Simulation summary

When an interstitial argon atom in trigonal tellurium (No. 152) is calculated with r²SCAN+rVV10, the argon Bader net charge at a total defect charge of 0 is -0.10 e.

We ran r2SCAN on interstitial Ar in cubic La2O3 (Ia-3) and found that its argon Bader net charge at a total defect charge of 0 is -0.04 e and its argon Bader net charge at a total defect charge of -1 is -0.05 e.

We ran r2SCAN on an interstitial argon atom in zinc-blende ZnS (No. 216) and found that its argon Bader net charge at a total defect charge of +2 is -0.03 e and its argon Bader net charge at a total defect charge of 0 is -0.10 e.

When interstitial Ar in AlSb (F-43m) is calculated with r²SCAN+rVV10, the argon Bader net charge at a total defect charge of 0 is -0.22 e.